We ran r²SCAN+rVV10 on a substrate-free film of 6 cation layers cut parallel to (101̄0) from a wurtzite-type ZnO crystal (P63mc) ((2×1) slab cell, clean, 1 Ga-for-Zn and 1 N-for-O substitutions per 34 Å² surface unit cell, dopants in the surface cation plane) (remark: not checked against measurements) and found that its closest Ga···N contact distance is 1.85 Å and its mean change of the bond vectors well away from the dopants is 0.00 Å.